Computed values

Compound & Symmetry & Case & Theory & Remark & Surface energy [J m-2] \\
\hline
ytterbium hexaboride & Pm-3m & (110)-oriented surface, 5.8-Å-thick slab & PET-OMat-S (machine-learned potential) & - & 2.38 \\
SrNiSi2 & R3m & (11-20) surface, 7.8 Å film & PBEsol & - & 1.00 \\
Rh2SrO6 & P-31m & (11-20)-oriented surface, 10.4-Å-thick slab & r2SCAN & - & 1.03 \\
SrNiCu2Ga4 & R-3m & (10-10) surface, 4.7 Å film & AM05 & doubtful: it includes the strain energy of another functional's geometry & 1.10 \\
NbCoGe & P63mc & (11-20) surface, 8.0 Å film & r2SCAN & - & 2.49 \\
K2HgTe2 & C2/m & (010) surface, 14.1 Å film & MACE-MPA-0+D3(BJ) (machine-learned potential) & - & 0.25 \\
CuAg2Co & R3m & (11-20)-oriented surface, 8.1-Å-thick slab & r²SCAN+rVV10 & doubtful: it includes the strain energy of another functional's geometry & 1.38 \\
AgPt & Pmmn & (010)-oriented surface, 7.1-Å-thick slab & HSE06 & doubtful: it includes the strain energy of another functional's geometry & 1.16 \\
Ga4Sc2La & Immm & (010)-oriented surface, 8.3-Å-thick slab & SG4 & doubtful: it includes the strain energy of another functional's geometry & 1.44 \\
La2Mg & Cmcm & (001)-oriented surface, 14.3-Å-thick slab & r²SCAN+SOC & doubtful: it includes the strain energy of another functional's geometry & 0.79 \\
Sc5Sb4Se & Immm & (001)-oriented surface, 10.1-Å-thick slab & HSE06 & doubtful: it includes the strain energy of another functional's geometry & 1.15 \\
ZnCu2Au & Pmmm & (110)-oriented surface, 8.7-Å-thick slab & HSE06 & doubtful: it includes the strain energy of another functional's geometry & 0.97 \\
Sn2NiCu2Au & C2/m & (100)-oriented surface, 19.5-Å-thick slab & vdW-DF2 & doubtful: it includes the strain energy of another functional's geometry & 0.31 \\
CaMn2NP & Cmcm & (100) surface, 5.3 Å film & PET-OMat-S (machine-learned potential) & - & 1.55 \\
VNbN2 & Imm2 & (100)-oriented surface, 4.3-Å-thick slab & PBEsol & - & 3.24 \\
Tl2ZnF4 & I4/mmm & (001) surface, 20.7 Å film & PET-MAD-S 1.6 (machine-learned potential) & - & 0.14 \\